crystal & symmetry & system & functional & remark & result \\
\hline
Zr$_3$Au$_6$Fe$_2$Co & #12 & - & PET-OMat-S (machine-learned potential) & - & polycrystalline shear modulus in the Voigt-Reuss-Hill approximation 28.67 GPa; Young's modulus (Voigt–Reuss–Hill average) 79.41 GPa; Poisson's ratio (Voigt–Reuss–Hill average) 0.385; longitudinal acoustic velocity (polycrystalline average) 3.381 km/s; S-wave velocity of the polycrystalline material 1.461 km/s; Debye temperature Θ$_D$ from the average sound velocity 192.0 K \\
Cd$_3$Zn$_3$S$_4$Se$_2$ & #156 & - & LDA & - & average volume per atom 22.3 A^3/atom \\
BiAlS3 & P21/m & - & r2SCAN+rVV10 & doubtful: it includes the strain energy of another functional's geometry & E$_f$ -0.86 eV/atom \\
TiSnPt3Se10 & P3m1 & at 1.5 GPa & rVV10 & - & average volume per atom 22.4 A^3/atom \\
ordered Ta$_{0.5}$Nb$_{0.5}$Mo$_5$ & #12 & - & r2SCAN+SOC & - & mean density of states in a window of roughly ±0.4 eV centred on E$_F$ 0.501 states/eV per atom \\
MgHg$_4$Se$_4$Te & #119 & +3.6% (001) biaxial strain & r2SCAN+D3(BJ) & - & calculated band-gap energy 0.00 eV \\
In$_3$AuAs$_4$ & #121 & - & PET-OMAD-S (machine-learned potential) & - & E$_f$ -0.01 eV/atom \\
ordered Sn$_{0.5}$Si$_{0.5}$O$_2$ & #82 & at p = 2.5 GPa & PBEsol+D3(BJ) & - & average volume per atom 14.9 A^3/atom \\
ordered Ga$_{0.5}$Al$_{0.5}$As & #166 & - & LDA+SOC & - & mean density of states in a window of roughly ±0.2 eV centred on E$_F$ 0.484 states/eV per atom; avg. Fermi velocity v$_F$ 7.415 10⁵ m/s \\
MgGa2GeN4 & I-4 & - & r²SCAN & - & electron effective mass m* 0.20 m_e \\
Ca$_2$AuMg & #123 & - & GGA-PBEsol & - & elastic stiffness constant C$_{13}$ 33.49 GPa; elastic stiffness constant C$_{33}$ 53.74 GPa; elastic stiffness constant C$_{44}$ 29.54 GPa; Poisson's ratio (Voigt–Reuss–Hill average) 0.297; longitudinal acoustic velocity (polycrystalline average) 3.569 km/s; S-wave velocity of the polycrystalline material 1.919 km/s \\
Ca$_2$Rh$_3$Pd & #166 & - & r²SCAN & - & E$_f$ -0.50 eV/atom \\